Relaxed structures from a DFT study of Ge on As's site at the Ga core of the 30° Shockley partial in GaAs (F-43m)

They can include metastable forms and reference structures, such as a clean host or a free molecule. Learned potentials proposed many of the starting structures, and made any amorphous part.

The defect in the dipole's cell (As287Ga288Ge, net moment 1 μB), relaxed in r2SCAN:
576
Lattice="21.4436 -19.6645 0.9696 20.3312 19.6645 -0.8532 0 0 16.0337" pbc="T T T"
As 12.495 9.406 -0.359
Ga 28.723 10.224 -0.284
As 17.197 6.132 -0.182
Ga 26.456 6.939 -0.197
As 19.489 9.396 -0.164
As 26.426 9.389 -0.207
Ga 14.83 10.216 -0.235
Ga 21.805 10.208 -0.157
As 14.855 12.675 -0.211
Ga 24.114 13.478 -0.152
As 21.913 2.851 -0.066
Ga 17.262 3.682 -0.115
Ga 24.216 3.67 -0.088
As 24.151 6.122 -0.147
Ga 19.517 6.943 -0.149
As 21.805 12.662 -0.125
Ga 17.184 13.494 -0.139
As 24.136 15.932 -0.079
As 17.245 15.951 -0.062
Ga 19.576 16.78 -0.029
As 12.969 -0.455 0.142
Ga 15.215 0.414 0.054
Ga 22.026 0.399 0.052
Ga 26.856 -2.863 0.246
Ga 12.987 -2.917 0.287
As 29.293 -6.939 0.404
As 31.643 -3.587 0.4
Ga 10.73 -6.304 0.469
Ga 31.622 -6.07 0.495
As 10.757 -3.896 0.475
As 8.392 -7.007 0.595
Ga 6.099 -2.9 0.718
Ga 34.006 -2.8 0.842
As 6.141 -0.426 0.857
Ga 3.902 0.442 0.962
As 41.207 -0.42 1.083
Ga 38.908 0.412 1.127
As 4.22 2.885 1.2
As 34.156 -0.357 1.267
Ga 6.581 3.688 1.265
As 6.636 6.145 1.368
Ga 34.488 3.756 1.503
As 34.524 6.197 1.537
Ga 8.981 6.931 1.557
Ga 11.328 10.255 1.618
As 11.428 2.811 1.683
As 32.19 2.995 1.684
As 13.69 6.131 1.722
Ga 29.906 7.002 1.683
As 29.891 9.44 1.698
As 9.583 -0.621 1.763
Ga 13.744 3.676 1.799
As 27.621 6.137 1.799
Ga 16.019 6.946 1.806
As 16.002 9.401 1.783
As 22.962 9.389 1.843
Ga 18.326 10.217 1.836
Ga 25.271 10.202 1.807
As 25.263 12.653 1.834
As 18.435 2.856 1.914
As 25.38 2.855 1.921
Ga 20.747 3.671 1.926
Ga 27.675 3.682 1.867
As 20.681 6.123 1.865
Ga 22.993 6.936 1.858
As 18.338 12.673 1.868
Ga 20.658 13.49 1.889
As 30.039 -0.409 1.978
Ga 25.512 0.402 2.029
As 20.707 15.945 1.968
Ga 23.023 16.776 1.953
As 16.279 -0.414 2.115
As 23.215 -0.421 2.059
Ga 11.766 0.398 2.075
Ga 18.579 0.408 2.074
As 18.725 -16.789 2.199
Ga 21.037 -15.959 2.168
As 21.104 -13.503 2.247
As 21.042 -3.685 2.193
Ga 16.41 -2.867 2.217
Ga 23.354 -2.872 2.197
Ga 16.498 -12.667 2.309
Ga 23.424 -12.685 2.259
As 16.501 -10.217 2.333
As 23.448 -10.228 2.288
Ga 18.81 -9.404 2.289
Ga 25.773 -9.415 2.333
As 18.788 -6.952 2.274
As 25.765 -6.958 2.308
Ga 21.1 -6.138 2.258
As 14.117 -3.703 2.306
As 28.05 -3.681 2.291
Ga 30.371 -2.826 2.326
Ga 14.156 -6.156 2.351
Ga 28.091 -6.138 2.38
Ga 9.556 -3.01 2.406
Ga 32.173 0.648 2.375
As 30.449 -10.258 2.485
Ga 11.876 -9.438 2.467
As 11.861 -6.996 2.495
As 32.793 -6.933 2.535
Ga 7.234 -6.202 2.615
Ga 35.136 -6.148 2.75
As 7.251 -3.757 2.667
Ga 7.496 0.415 2.744
As 35.189 -3.69 2.829
Ga 37.545 -2.887 2.925
As 2.828 -0.423 2.968
Ga 0.54 0.421 3.021
As 37.788 -0.433 3.129
Ga 35.505 0.368 3.222
As 7.797 2.829 3.257
As 35.616 2.859 3.454
Ga 10.17 3.588 3.608
As 10.164 6.073 3.594
Ga 33.379 6.995 3.561
As 12.495 9.406 3.649
Ga 31.086 3.846 3.7
As 31.052 6.262 3.686
Ga 12.493 6.932 3.7
Ga 28.737 10.224 3.724
As 14.928 2.854 3.846
As 17.191 6.124 3.826
Ga 26.465 6.948 3.809
As 19.49 9.395 3.842
As 26.432 9.4 3.802
Ga 14.827 10.221 3.774
As 14.847 12.682 3.799
As 21.92 2.854 3.942
As 28.844 2.861 3.854
Ga 17.254 3.671 3.897
Ga 24.222 3.671 3.92
As 24.16 6.125 3.861
Ga 19.512 6.94 3.86
Ga 21.807 10.211 3.85
As 21.816 12.668 3.881
Ga 17.179 13.491 3.876
Ga 24.129 13.488 3.855
As 24.18 15.947 3.925
Ga 28.916 0.381 4.005
As 17.233 15.946 3.964
Ga 19.561 16.776 3.987
As 19.77 -0.417 4.071
As 26.631 -0.423 4.072
Ga 15.057 0.411 4.088
Ga 22.066 0.403 4.056
As 22.182 -16.782 4.165
Ga 17.577 -15.962 4.223
Ga 24.511 -15.953 4.179
As 17.578 -3.688 4.219
As 24.531 -3.692 4.224
Ga 19.88 -2.868 4.188
As 12.732 -0.435 4.198
As 17.639 -13.503 4.295
As 24.583 -13.497 4.266
Ga 19.949 -12.682 4.26
Ga 26.915 -12.685 4.331
As 19.965 -10.225 4.29
Ga 15.35 -9.409 4.35
Ga 22.281 -9.41 4.289
As 15.328 -6.961 4.34
As 22.265 -6.956 4.272
Ga 17.631 -6.14 4.28
Ga 24.585 -6.146 4.297
Ga 12.94 -2.883 4.299
Ga 26.849 -2.869 4.26
As 13.049 -10.235 4.438
As 26.95 -10.223 4.351
As 29.298 -6.934 4.41
As 31.659 -3.584 4.403
Ga 29.284 -9.407 4.461
Ga 10.67 -6.14 4.487
Ga 31.63 -6.067 4.502
As 10.636 -3.66 4.499
As 8.384 -6.992 4.605
Ga 6.168 -2.902 4.718
Ga 34.044 -2.847 4.842
As 6.416 -0.438 4.813
Ga 4.09 0.417 4.93
Ga 32.26 0.648 4.863
As 41.155 -0.424 5.118
Ga 38.867 0.415 5.184
As 4.249 2.874 5.197
As 34.387 -0.433 5.252
Ga 6.596 3.678 5.257
As 6.646 6.139 5.364
Ga 34.517 3.758 5.48
As 34.536 6.198 5.542
As 32.236 2.972 5.647
Ga 8.986 6.93 5.558
Ga 11.328 10.256 5.625
As 11.385 2.786 5.714
As 13.677 6.113 5.734
Ga 29.907 7 5.719
As 29.891 9.439 5.719
Ga 13.723 3.651 5.816
Ga 27.677 3.682 5.841
As 27.62 6.137 5.808
Ga 16.01 6.935 5.813
As 15.999 9.392 5.786
Ga 18.325 10.209 5.843
Ga 25.268 10.199 5.816
As 25.256 12.648 5.848
As 18.439 2.857 5.919
As 25.382 2.854 5.931
Ga 20.749 3.672 5.932
As 20.681 6.124 5.871
Ga 22.993 6.936 5.862
As 22.959 9.388 5.851
As 18.342 12.665 5.873
Ga 20.662 13.487 5.892
Ga 23.032 16.781 5.947
As 30.255 -0.352 5.971
Ga 18.594 0.409 6.045
As 20.716 15.943 5.968
As 16.303 -0.42 6.062
As 23.206 -0.421 6.089
Ga 25.501 0.401 6.069
As 18.717 -16.785 6.212
Ga 21.032 -15.955 6.181
As 21.042 -3.685 6.208
Ga 16.411 -2.871 6.21
Ga 23.353 -2.872 6.209
As 21.101 -13.499 6.257
Ga 16.506 -12.663 6.315
Ga 23.421 -12.676 6.269
As 16.504 -10.214 6.346
As 23.45 -10.22 6.297
Ga 18.813 -9.402 6.301
Ga 25.776 -9.407 6.343
As 18.788 -6.95 6.288
As 25.776 -6.948 6.316
Ga 14.161 -6.16 6.345
Ga 21.1 -6.138 6.27
As 14.119 -3.707 6.284
As 28.078 -3.661 6.294
Ga 30.405 -2.788 6.327
Ga 11.625 0.385 6.271
Ga 11.876 -9.44 6.441
As 11.864 -7 6.436
Ga 28.105 -6.123 6.387
As 30.451 -10.259 6.491
As 32.79 -6.933 6.547
Ga 7.226 -6.212 6.633
Ga 9.522 -3.007 6.624
As 7.224 -3.772 6.713
Ga 35.133 -6.15 6.77
As 35.179 -3.692 6.864
Ga 37.529 -2.876 6.949
As 2.877 -0.417 6.907
Ga 7.349 0.436 6.944
Ga 0.589 0.422 6.979
As 37.715 -0.415 7.186
As 9.515 -0.614 7.253
Ga 35.421 0.451 7.297
As 7.757 2.854 7.285
As 35.607 2.907 7.474
Ga 10.147 3.604 7.63
As 10.154 6.082 7.605
Ga 33.376 7 7.565
Ga 31.098 3.717 7.688
As 31.078 6.174 7.688
Ga 12.488 6.933 7.708
As 12.494 9.405 7.656
Ga 28.722 10.224 7.732
As 17.196 6.133 7.834
Ga 26.456 6.938 7.816
As 26.426 9.389 7.809
Ga 14.831 10.21 7.779
As 14.857 12.667 7.802
As 14.948 2.853 7.853
As 21.914 2.852 7.95
As 28.824 2.884 7.858
Ga 17.261 3.683 7.901
Ga 24.218 3.671 7.925
As 24.151 6.123 7.869
Ga 19.516 6.943 7.867
As 19.488 9.396 7.853
Ga 21.804 10.209 7.859
As 21.804 12.663 7.892
Ga 17.186 13.488 7.879
Ga 24.113 13.479 7.865
As 24.136 15.933 7.938
Ga 29.04 0.443 7.953
As 17.248 15.944 7.964
Ga 19.58 16.777 7.99
As 19.726 -0.415 8.085
As 26.73 -0.41 8.06
Ga 15.214 0.415 8.071
Ga 22.028 0.4 8.069
As 22.194 -16.782 8.165
Ga 17.586 -15.956 8.24
Ga 24.522 -15.954 8.177
As 17.561 -3.683 8.229
As 24.544 -3.683 8.23
Ga 19.867 -2.866 8.197
As 12.969 -0.455 8.159
As 17.641 -13.498 8.306
As 24.588 -13.499 8.265
Ga 19.951 -12.679 8.272
Ga 26.921 -12.695 8.332
As 19.97 -10.223 8.299
Ga 22.285 -9.407 8.299
As 22.273 -6.952 8.279
Ga 17.619 -6.137 8.289
Ga 24.593 -6.138 8.304
Ga 12.987 -2.916 8.304
Ga 26.866 -2.862 8.261
As 13.028 -10.215 8.445
As 26.951 -10.23 8.357
Ga 15.339 -9.408 8.359
As 15.312 -6.956 8.351
As 29.295 -6.938 8.42
As 31.644 -3.587 8.419
Ga 29.284 -9.412 8.468
Ga 10.729 -6.303 8.486
Ga 31.624 -6.071 8.515
As 10.757 -3.895 8.492
As 8.392 -7.006 8.612
Ga 6.098 -2.9 8.735
Ga 34.01 -2.83 8.87
As 6.14 -0.426 8.874
Ga 3.901 0.443 8.979
As 41.239 -0.424 9.101
Ga 38.953 0.412 9.158
As 4.218 2.885 9.217
As 34.229 -0.386 9.269
Ga 6.579 3.687 9.281
As 6.635 6.143 9.385
Ga 34.518 3.764 9.523
As 34.531 6.203 9.549
Ga 8.98 6.928 9.574
Ga 11.327 10.25 9.634
As 11.427 2.81 9.7
As 32.217 3 9.724
As 13.689 6.131 9.739
Ga 29.909 6.997 9.692
As 29.892 9.436 9.712
As 9.582 -0.62 9.78
Ga 13.743 3.676 9.816
As 27.622 6.138 9.813
Ga 16.018 6.946 9.823
As 16 9.401 9.801
Ga 25.27 10.203 9.822
As 18.433 2.857 9.929
As 25.381 2.855 9.934
Ga 20.745 3.672 9.941
Ga 27.674 3.684 9.873
As 20.679 6.124 9.881
Ga 22.991 6.938 9.873
As 22.96 9.39 9.86
Ga 18.325 10.216 9.854
As 18.337 12.671 9.888
As 25.262 12.654 9.851
Ga 20.657 13.489 9.907
As 30.09 -0.413 10.045
Ga 25.523 0.403 10.037
As 20.707 15.944 9.989
Ga 23.023 16.775 9.972
As 16.278 -0.414 10.131
As 23.222 -0.42 10.071
Ga 11.765 0.397 10.092
Ga 18.576 0.409 10.089
As 18.736 -16.787 10.218
Ga 21.045 -15.956 10.186
As 21.044 -3.684 10.209
Ga 16.409 -2.867 10.234
Ga 23.357 -2.87 10.212
As 21.108 -13.5 10.265
Ga 16.505 -12.663 10.326
Ga 23.427 -12.683 10.276
As 16.504 -10.214 10.35
As 23.449 -10.226 10.305
Ga 18.813 -9.402 10.306
Ga 25.774 -9.414 10.349
As 25.767 -6.957 10.324
As 18.79 -6.95 10.29
Ga 21.102 -6.136 10.274
As 14.116 -3.703 10.323
As 28.056 -3.68 10.307
Ga 32.255 0.638 10.332
Ga 14.156 -6.156 10.368
Ga 28.093 -6.139 10.397
Ga 9.555 -3.009 10.423
Ga 30.387 -2.849 10.365
As 30.447 -10.262 10.502
Ga 11.876 -9.438 10.482
As 11.861 -6.996 10.511
As 32.791 -6.942 10.553
Ga 7.233 -6.2 10.631
As 7.25 -3.756 10.684
Ga 35.137 -6.162 10.763
Ga 7.493 0.415 10.761
As 35.183 -3.716 10.855
Ga 37.535 -2.889 10.944
As 2.833 -0.424 10.989
Ga 0.546 0.419 11.047
As 37.814 -0.435 11.133
Ga 35.54 0.374 11.257
As 7.796 2.828 11.274
As 35.641 2.868 11.466
Ga 10.169 3.587 11.626
As 10.163 6.071 11.611
Ga 33.383 6.994 11.577
Ga 31.068 3.851 11.716
As 31.052 6.265 11.7
Ga 12.492 6.931 11.717
As 12.494 9.405 11.667
Ga 28.736 10.225 11.737
As 17.19 6.126 11.844
Ga 26.463 6.95 11.822
As 26.431 9.401 11.816
Ga 14.826 10.221 11.793
As 14.844 12.681 11.819
As 14.927 2.855 11.864
As 28.829 2.872 11.872
Ga 17.254 3.672 11.913
Ga 24.218 3.672 11.932
As 24.158 6.126 11.875
Ga 19.512 6.94 11.877
As 19.489 9.395 11.86
Ga 21.806 10.211 11.868
As 21.815 12.668 11.899
Ga 17.175 13.493 11.894
Ga 24.129 13.488 11.872
As 24.18 15.947 11.943
Ga 28.905 0.402 12.028
As 21.917 2.854 11.955
As 17.226 15.949 11.983
Ga 19.555 16.776 12.006
As 19.767 -0.417 12.083
As 26.629 -0.425 12.085
Ga 15.057 0.411 12.105
Ga 22.062 0.403 12.065
As 22.183 -16.783 12.185
Ga 24.51 -15.954 12.198
Ga 17.592 -15.95 12.242
As 17.578 -3.689 12.234
As 24.532 -3.691 12.241
Ga 19.879 -2.868 12.204
As 12.733 -0.435 12.215
As 17.647 -13.494 12.313
As 24.581 -13.5 12.284
Ga 19.955 -12.676 12.278
Ga 26.912 -12.689 12.348
As 19.967 -10.221 12.307
Ga 22.283 -9.408 12.306
As 22.266 -6.954 12.288
Ga 17.631 -6.14 12.296
Ga 24.587 -6.145 12.314
Ga 12.94 -2.883 12.316
Ga 26.852 -2.872 12.277
As 26.945 -10.229 12.368
Ga 15.35 -9.409 12.366
As 15.327 -6.961 12.356
As 29.287 -6.949 12.428
As 31.646 -3.623 12.426
As 13.049 -10.236 12.454
Ga 29.278 -9.418 12.478
Ga 10.67 -6.14 12.503
Ga 31.616 -6.093 12.521
As 10.636 -3.66 12.516
As 8.383 -6.992 12.62
Ga 6.168 -2.902 12.737
Ga 34.006 -2.824 12.835
As 6.417 -0.438 12.832
Ga 4.09 0.416 12.951
As 41.148 -0.423 13.14
Ga 32.22 0.656 13.068
Ge 34.349 -0.444 13.192
Ga 38.855 0.409 13.208
As 4.248 2.873 13.216
Ga 6.595 3.677 13.275
As 6.645 6.138 13.381
Ga 34.524 3.751 13.494
As 34.533 6.194 13.558
Ga 8.986 6.929 13.576
Ga 11.328 10.254 13.644
As 11.386 2.786 13.731
As 32.214 3.007 13.673
Ga 29.902 7.007 13.732
As 29.889 9.444 13.732
Ga 13.723 3.651 13.833
As 13.678 6.114 13.752
As 27.615 6.144 13.823
Ga 16.01 6.936 13.832
As 15.998 9.394 13.806
Ga 25.268 10.198 13.832
As 18.439 2.857 13.935
As 25.371 2.855 13.944
Ga 20.75 3.672 13.948
Ga 27.661 3.691 13.863
As 20.682 6.124 13.887
Ga 22.993 6.936 13.879
As 22.96 9.387 13.868
Ga 18.324 10.21 13.861
As 25.256 12.647 13.865
As 18.34 12.667 13.891
Ga 20.66 13.488 13.91
As 30.189 -0.363 14.008
As 20.714 15.944 13.984
Ga 23.03 16.781 13.964
As 16.303 -0.42 14.078
As 23.192 -0.423 14.098
Ga 18.594 0.408 14.061
Ga 25.481 0.402 14.075
As 18.716 -16.788 14.233
Ga 21.03 -15.956 14.201
As 21.039 -3.687 14.224
Ga 16.411 -2.872 14.227
Ga 23.35 -2.874 14.225
As 21.101 -13.5 14.276
Ga 16.504 -12.663 14.332
Ga 23.42 -12.677 14.287
As 23.448 -10.221 14.314
Ga 18.812 -9.403 14.318
As 18.787 -6.951 14.304
As 25.772 -6.95 14.334
Ga 21.099 -6.139 14.287
As 14.119 -3.708 14.301
As 28.07 -3.665 14.314
Ga 30.4 -2.807 14.345
Ga 11.624 0.385 14.288
As 16.503 -10.214 14.363
Ga 25.774 -9.409 14.361
Ga 14.161 -6.16 14.362
Ga 28.1 -6.128 14.405
As 30.45 -10.261 14.508
Ga 11.876 -9.441 14.458
As 11.864 -7.001 14.452
As 32.789 -6.938 14.565
Ga 9.522 -3.008 14.641
Ga 7.227 -6.213 14.65
As 7.224 -3.773 14.73
Ga 35.129 -6.14 14.79
As 35.162 -3.684 14.867
As 2.871 -0.417 14.927
Ga 37.507 -2.868 14.962
Ga 0.579 0.42 15.001
Ga 7.35 0.437 14.962
As 37.648 -0.403 15.189
As 9.515 -0.614 15.271
Ga 35.312 0.461 15.275
As 7.758 2.856 15.303
As 35.594 2.906 15.501
Ga 10.148 3.605 15.648
As 10.155 6.083 15.623
Ga 33.373 6.998 15.583
Ga 31.072 3.745 15.716
As 31.067 6.193 15.704
Ga 12.489 6.934 15.726
As 14.949 2.853 15.87
As 28.805 2.889 15.873
Ga 28.97 0.445 15.974
As 19.725 -0.416 16.102
As 26.681 -0.414 16.069
As 22.193 -16.784 16.184
Ga 24.52 -15.956 16.196
As 17.561 -3.684 16.246
As 24.537 -3.687 16.248
Ga 19.866 -2.867 16.214
Ga 17.573 -15.957 16.255
As 17.637 -13.499 16.323
As 24.587 -13.5 16.283
Ga 19.947 -12.681 16.288
Ga 26.92 -12.695 16.35
As 19.967 -10.225 16.317
Ga 22.283 -9.409 16.316
As 22.269 -6.954 16.297
Ga 17.619 -6.138 16.307
Ga 24.589 -6.142 16.321
As 26.95 -10.231 16.375
Ga 15.337 -9.408 16.376
As 15.312 -6.957 16.368
As 13.028 -10.217 16.463
Ga 29.283 -9.412 16.485
